Calculations on Ni3Sn4 in C2/m with HSE06 (remark: not checked against measurements) yield a ρλ product (constant mean free path), xx, along a of 20.0 ×10⁻¹⁶ Ω m², a product of resistivity and mean free path along the b axis, (ρλ)_yy, constant-λ model of 10.1 ×10⁻¹⁶ Ω m², a zz component of the ρλ product, constant mean free path approximation of 16.7 ×10⁻¹⁶ Ω m², an off-diagonal xz component of the product of resistivity and mean free path, constant-λ model of 4.25 ×10⁻¹⁶ Ω m² and a directionally averaged resistivity–mean free path product, constant-λ approximation of 13.9 ×10⁻¹⁶ Ω m². With RPBE, we obtain for Au3Hf in Pmmn (with b the longer of the a and b axes) (remark: not checked against measurements) a ρ₀λ product along a (constant mean free path approximation) of 16.7 ×10⁻¹⁶ Ω m², a (ρ₀λ)_b, constant mean free path of 9.69 ×10⁻¹⁶ Ω m², a c-axis ρ₀λ figure of merit in the constant-mean-free-path approximation of 22.1 ×10⁻¹⁶ Ω m² and a directionally averaged resistivity–mean free path product, constant-λ approximation of 14.4 ×10⁻¹⁶ Ω m².